DFT results

Hf2Te (100) in C2/m, 22.6 Å film / HSE06 hybrid DFT / calculated E_g: 0.00 eV
NaPb26Se27 in Fm-3m / r2SCAN meta-GGA / a-axis lattice constant: 18.47 Å
MgMoO4 in C2/c / HSE06+D3 / a-axis lattice constant: 6.247 Å / cell length b: 12.41 Å / unit cell dimension c: 4.813 Å / mass density: 4.268 g cm⁻³ / mean nearest-neighbour distance: 1.825 Å / ∠(a, c) of the conventional cell: 129.8 °
LaLu2O6Y in Pmn2_1 / r2SCAN meta-GGA (remark: doubtful: it includes the strain energy of another functional's geometry) / formation energy referenced to the Pnma phases of LaLuO3 and YLuO3: 4.269 meV per atom
CdSn3Se4 in R-3m, (10-10) surface, 4.8 Å film / r2SCAN meta-GGA / calculated E_g: 0.67 eV
AlAs3In2 in Cm, Ge(Al) defect, 1 in 5 / DFT-LDA (remark: doubtful: it includes the strain energy of another functional's geometry) / substitution energy: 1.36 eV
Ag2O4SiZn (100) in I-4, 9.9 Å film / r2SCAN meta-GGA / mean nearest-neighbour distance: 1.823 Å / film thickness measured between the outermost atomic centers: 8.931 Å / smallest interatomic separation: 1.615 Å
Ca2NiZn7 in C222, Au substituting for Zn (site 2 of 5), 1 in 21 / HSE06 hybrid DFT (remark: doubtful) / density of states N(E) averaged over approximately E_F ± 0.4 eV: 0.356 states/eV per atom
NbNi2 (001) in Cmcm, 11.0 Å film / HSE06 hybrid DFT (remark: doubtful: it includes the strain energy of another functional's geometry) / E_surf: 2.12 J/m2
Mo4VW8 (10-11) in R-3m, 7.6 Å film / r2SCAN meta-GGA / mean nearest-neighbour distance: 2.583 Å / film thickness measured between the outermost atomic centers: 6.823 Å / smallest interatomic separation: 2.480 Å
CdCu2SSnTe3 in Cm, Se(Te) defect (site 2 of 2), 1 in 12 / DFT-LDA (remark: doubtful: it includes the strain energy of another functional's geometry) / substitution energy: -0.32 eV
CaIrSn in P4/nmm / MACE-MPA-0 (machine-learned potential) / modulus of rigidity (Hill average): 25.02 GPa / aggregate Young's modulus Y (VRH): 64.23 GPa / stiffness matrix element C11: 93.18 GPa / stiffness matrix element C12: 20.61 GPa / stiffness matrix element C13: 35.19 GPa / stiffness matrix element C33: 77.03 GPa